Calculated properties

Within r2SCAN+rVV10, monoclinic (P21/c) HfO2 with La on 6.25% of the cation sites and compensating vacancies on 1.56% of the O sites (clamped to the polar phase's (001) plane at -3% biaxial strain, in its own lowest orientation, one quasi-random Hf30La2O63 cell) is found to have a mean Bader charge of Hf of 2.71 e and a mean Bader charge of O of -1.35 e. Hf₀.₅Zr₀.₅O₂ with the monoclinic P21/c structure, Ba acceptors on 3.12% of the cation sublattice, O-site vacancies (1.56%) providing charge compensation (epitaxially strained to the (001) plane of the polar phase at 0% biaxial strain, in its own lowest-energy orientation, single Zr₁₆Hf₁₅BaO₆₃ SQS) was studied in r2SCAN+rVV10, where its mean Bader charge of Hf equals 2.71 e.